Simulation summary

According to Boltzmann equation in r²SCAN, with Tm's mass set to 45, Ca1 O4 Tm2 (Fd-3m) (temperature: 600, mass of: Tm, mass: 45.0) has a share of the lattice thermal conductivity that is tunnelling between modes at 600 K by the Boltzmann equation in r2SCAN, with one element's mass changed of 7.74 %, a share of the heat-carrying phonons' scattering that is by four-phonon collisions at 600 K by the Boltzmann equation in r2SCAN, with one element's mass changed of 6.6 %, a free path beyond which half of the heat is carried at 600 K by the Boltzmann equation in r2SCAN, with one element's mass changed of 41.5 nm, a lattice thermal conductivity along a at 600 K by the Boltzmann equation in r2SCAN, with one element's mass changed of 9.11 W/(m K), a lattice thermal conductivity along b at 600 K by the Boltzmann equation in r2SCAN, with one element's mass changed of 9.11 W/(m K) and a lattice thermal conductivity along c at 600 K by the Boltzmann equation in r2SCAN, with one element's mass changed of 9.11 W/(m K).